DD-PBE0 on HSE06 geometries predicts that F substituting for O neighboring a vacancy on the Ge sublattice (FO–VGe) in rutile GeO₂ (P4₂/mnm) (charge -2, spin 1/2, about Cs symmetry, nucleus: Ge with 6 O at 1.77 to 1.95 Å, 3.36 Å from the atom with the most spin, mean of 2 alike) has a germanium-73 quadrupole coupling constant (QCC) of 47.1 MHz and a N↑ − N↓ in the atom's Voronoi cell of -0.001 electrons.

PBEsol on HSE06 geometries gives Ge on Si's site in beta-Si3N4 (P63/m) (charge -1, spin 1/2, about Cs symmetry, nucleus: Ge with 4 N at 1.88 to 1.92 Å, part of the defect and with the most spin) (remark: this charge is never the stable one) a germanium-73 quadrupole coupling constant (QCC) of -19.9 MHz and a N↑ − N↓ in the atom's Voronoi cell of 0.302 electrons.